- Sc6WBi2 (P-62m): r2SCAN nearest neighbours (Sc–W) 2.75 Å, nearest neighbours (Sc–Bi) 3.03 Å
- MnSO3·3H2O (P212121): r2SCAN+U+rVV10 nearest neighbours (H–O) 0.97 Å, nearest neighbours (S–O) 1.54 Å, nearest neighbours (Mn–O) 2.15 Å
- Ga2Ca6NF (Fm-3m): r2SCAN nearest neighbours (Ca–N) 2.34 Å, nearest neighbours (Ca–F) 2.51 Å, nearest neighbours (Ca–Ga) 3.43 Å
- RbBrO4 (Pnma): r2SCAN nearest neighbours (Br–O) 1.62 Å, nearest neighbours (Rb–O) 2.95 Å
- SnAs4Se7 (P-3m1): r2SCAN+rVV10 nearest neighbours (As–Se) 2.62 Å, nearest neighbours (Sn–Se) 2.91 Å
- Zn3Pt2Ir (Cmmm): r2SCAN nearest neighbours (Ir–Zn) 2.60 Å, nearest neighbours (Pt–Zn) 2.60 Å
- Ru2PdCsO8 (C2/m): r2SCAN nearest neighbours (Ru–O) 1.73 Å, nearest neighbours (Pd–O) 2.00 Å, nearest neighbours (Cs–O) 3.13 Å
- Al2GeS4 (C2/m): r2SCAN nearest neighbours (Al–S) 2.37 Å, nearest neighbours (Ge–S) 2.70 Å